1. PdPt$_3$Y$_2$Ge$_4$ in C222: optPBE-vdW D(E) averaged from about 0.4 eV below to about 0.4 eV above E$_F$ 0.485 states/eV per atom
2. SrRuP2O8 in C2/m: PBEsol D(E) averaged from about 0.4 eV below to about 0.4 eV above E$_F$ 0.237 states/eV per atom, spin polarization near E$_F$ -70.88 %, largest local spin magnetic moment μ$_{spin}$ 1.149 μB
3. Al$_2$Ti$_5$C$_3$ MAX phase, substitutional sodium on the titanium site (NaTi) (site 3 of 3), 1 in 20: PBEsol D(E) averaged from about 0.4 eV below to about 0.4 eV above E$_F$ 0.421 states/eV per atom
4. LaPdAgSn2 in P4/nmm: r²SCAN+SOC D(E) averaged from about 0.4 eV below to about 0.4 eV above E$_F$ 0.401 states/eV per atom